Simulation summary

crystal  case  functional  remark  result
Ti(0001) + 0.8 Br nm⁻² (terrace)  etch step *TiBr2 + *Br → TiBr3(g) (the Ti is an adatom, and takes Br from the terrace), simulation cell with a 1.19 nm² cross-section parallel to the surface  RPBE//r2SCAN+rVV10  not checked against measurements; its electronic state is in doubt; other bonds change too; r2SCAN+rVV10's magnetism here may be an artefact  energy change of the surface reaction up to the adsorbed products, without desorption 0.22 eV
peroxide center from intrinsic hole trapping in amorphous Ga₂O₃ (q = +2)  location: within a few Å of O (VBM site), original bonds: Ga 1.87 Å, Ga 1.98 Å, Ga 2.07 Å, Fermi level: CBM, reference: defect-free film  HISS  a learned potential made the glass; not checked against measurements, and a related check on crystals missed; one site in one model  formation energy in charge state +2 5.27 eV